Formula & Space group & Theory & Remark & Bulk modulus [GPa] \\
\hline
LuTl$_2$InCl$_6$ & #146 & PET-OMat-S (machine-learned potential) & - & 15 \\
Ti$_6$Al$_2$P & #189 & GGA-PBEsol & - & 133 \\
Sc$_2$Ni$_4$BCSi$_2$ & #38 & PET-OMat-S (machine-learned potential) & - & 177 \\
CdHg4Se5 & I-4 & N12 & - & 46 \\
WSe$_3$ & #74 & r²SCAN & - & 70 \\
Rh$_6$SnSb & #225 & GGA-PBEsol & - & 234 \\
AgMg$_3$Zn$_2$ & #38 & HISS & - & 54 \\
MgHfBi & #129 & GGA-PBEsol & - & 69 \\
Mn$_3$AsTe$_4$ & #121 & PET-OMat-S (machine-learned potential) & not the ground state & 34 \\
Ra$_2$ZrSnO$_6$ & #225 & GGA-PBEsol & - & 155 \\
Ti4N3 & Cmmm & GGA-PBEsol & - & 241 \\
SrCrF6 & R-3 & PET-OMat-S (machine-learned potential) & doubtful: it relaxed to a cell whose proportions differ from the given one's by over 8% & 17 \\